First-principles data

formula; system; theory; remark; result
unsupported (011) nanosheet comprising 8 cationic layers of orthorhombic Pca21-Hf₀.₅Zr₀.₅O₂; polar c axis, alternating Hf/Zr planes, (1×2) surface cell, 1 O²⁻ added to the positive face and as many removed from the negative face per 75 Å²; r2SCAN+rVV10; not checked against measurements; "layer-averaged cation Bader charge (cation layer 1, numbered from the positive face of the polarisation) 2.59 e; layer-averaged cation Bader charge (cation layer 2, numbered from the positive face of the polarisation) 2.66 e; layer-averaged cation Bader charge (cation layer 3, numbered from the positive face of the polarisation) 2.67 e; layer-averaged cation Bader charge (cation layer 4, numbered from the positive face of the polarisation) 2.67 e; layer-averaged cation Bader charge (cation layer 5, numbered from the positive face of the polarisation) 2.67 e; layer-averaged cation Bader charge (cation layer 6, numbered from the positive face of the polarisation) 2.66 e"
unsupported (111) nanosheet comprising 5 cationic layers of orthorhombic Pca21-HfO₂; c as the polar axis, biaxial strain of -1.5%, no adsorbates; r2SCAN+rVV10; not checked against measurements; "layer-averaged cation Bader charge (cation layer 1, numbered from the positive face of the polarisation) 2.63 e; layer-averaged cation Bader charge (cation layer 2, numbered from the positive face of the polarisation) 2.66 e; layer-averaged cation Bader charge (cation layer 3, numbered from the positive face of the polarisation) 2.66 e; layer-averaged cation Bader charge (cation layer 4, numbered from the positive face of the polarisation) 2.66 e; layer-averaged cation Bader charge (cation layer 5, numbered from the positive face of the polarisation) 2.63 e"